DFT results

At the r2SCAN+rVV10 level, amorphous Ge73Si19Te8 oxide (remark: a learned potential made the glass) shows a volumetric mass density of 3.577 g/cm^3, a Young modulus of 46.8 GPa, a mean number of nearest neighbours around a cation of 4.02, a mean bond distance of 1.741 Å and a ΔE_form of -1.90 eV atom⁻¹.
According to r2SCAN, amorphous Si₀.₆₂Al₀.₂₂Ca₀.₁₆OxNy (N/(N+O) = 0.34) (remark: a learned potential made the glass) has a low-frequency dielectric constant of 7.83.
According to r2SCAN with HSE06's shift, amorphous Ta₀.₆₈Nb₀.₂₄La₀.₀₈O₂.₄₂ (remark: a learned potential made the glass) has a calculated Tauc optical gap of 4.41 eV and an index of refraction at 633 nm of 2.129.
According to r2SCAN+rVV10, amorphous Sn₀.₇₁Ga₀.₁₅In₀.₁₄O₁.₈₅₅ (remark: a learned potential made the glass) has a volumetric mass density of 6.472 g/cm^3, a Young modulus of 128 GPa, a mean number of nearest neighbours around a cation of 5.68, a mean bond distance of 2.062 Å and a ΔE_form of -1.78 eV atom⁻¹.